amorphous InGaZnO₄ generated with a cooling rate of 3 K/ps, O atom (bonded to 1 In, 1 Ga and 2 Zn; 3.75 Å from the defect) at an O vacancy (charge +2; the missing O was bonded to 3 Ga; nearest metals Ga at 1.7 Å, Ga at 2.1 Å, Ga at 2.7 Å, Ga at 2.7 Å and In at 3.3 Å) by r²SCAN (remark: such values missed their lab check; a learned potential made the glass; includes a lasting rearrangement of the glass) => ¹⁷O C_Q -3.28 MHz, ηQ 0.86